crystal & space group & system & functional & result \\
\hline
SrCa3Mg8 & P3m1 & - & PBEsol & density of electronic states g(E) within roughly 0.4 eV on either side of the Fermi level 0.697 states/eV per atom \\
thallium vanadium sulfide Tl$_3$VS$_4$ & #217 & Se substituting for S, 1 in 16 & PBEsol & a 7.445 Å; mean separation between the doped site and its nearest neighbour (NN) 2.291 Å; relative variation of the volume per atom 0.547 % \\
AuSbS$_2$ & #99 & - & PBE+D3(BJ) & density of electronic states g(E) within roughly 0.2 eV on either side of the Fermi level 0.230 states/eV per atom; mean magnitude of the group velocity on the Fermi surface 10.47 10⁵ m/s \\
RuB2 & Pmmn & - & PBEsol & density of electronic states g(E) within roughly 0.4 eV on either side of the Fermi level 0.255 states/eV per atom \\
indium gallium arsenide In$_4$GaAs$_5$ & #8 & - & PBEsol & a 7.333 Å; length of lattice vector b 4.274 Å; c lattice constant 17.53 Å; density ρ 5.514 g/cm^3; average nearest-neighbor distance ⟨d$_{NN}$⟩ 2.582 Å; mean nearest-neighbour (NN) distance of gallium for a coordination number of 4 2.531 Å \\
Fe$_2$AsI & #99 & - & rev-vdW-DF2 & C$_{13}$ 18.83 GPa; C$_{33}$ 52.04 GPa; C$_{44}$ 21.07 GPa; max. atomic spin moment m$_s$ 2.243 μB; Poisson's ratio (Hill) 0.252 \\
NaNO2 & Imm2 & (010) surface, 13.6 Å film & r2SCAN & conduction band minimum below the vacuum level 4.34 eV \\
intermetallic ThNi$_2$ & #227 & Au substituting for Ni, 1 in 16 & PBEsol & density of electronic states g(E) within roughly 0.4 eV on either side of the Fermi level 1.043 states/eV per atom \\
Nb4WCN4 & P3m1, #156 & F on the C site, 1 in 4 & r2SCAN & a 2.949 Å; c lattice constant 14.44 Å; mean dopant-site bond length (CN = 6) 2.303 Å; relative variation of the volume per atom 0.328 % \\
TaWSi4 & C2/m & - & PBE & a 8.665 Å; length of lattice vector b 3.260 Å; c lattice constant 6.525 Å; density ρ 9.274 g/cm^3; average nearest-neighbor distance ⟨d$_{NN}$⟩ 2.652 Å; β (conventional cell) 112.0 degrees \\
ZnCdO2 & P4/mmm & (110) surface, 4.6 Å film & PBE & work function Φ 4.84 eV \\
Mo2V2S5Se3 & P3m1 & As substituting for Se (site 2 of 3), 16.7% As & PBE+D3(BJ) & a 3.188 Å; c lattice constant 24.06 Å; mean dopant-site bond length (CN = 3) 2.600 Å; relative variation of the volume per atom -1.158 % \\